Task: estimate the r2SCAN result for LaCoBN [P4/nmm].
Answer: volume 13 Å³/atom

Q: What does r2SCAN give for Ba4AsSe2I [P2/m]?
A: The volume is 39 Å³/atom.

Task: estimate the AM05 result for TiCr2CN2 [P3m1].
Answer: volume 8 Å³/atom

Task: estimate the HSE06 result for Cu2CdSiTeS3 [Cm].
Answer: volume 21 Å³/atom

Task: estimate the vdW-DF2 result for ZnAl2SnO6 [P-3m1] (+0.8% biaxial strain in the (0001) plane).
Answer: volume 12 Å³/atom

Task: estimate the r2SCAN result for BeZnSe2 [P3m1] ([0001] axis strained uniaxially by -1.5%).
Answer: volume 20 Å³/atom

Q: What does r2SCAN give for YZnGa [P63mc] (at 8 GPa)?
A: The volume is 18 Å³/atom.

Q: What does PET-MAD-S 1.6 (machine-learned potential) give for AlGa3N3P [Cm]?
A: The volume is 13 Å³/atom.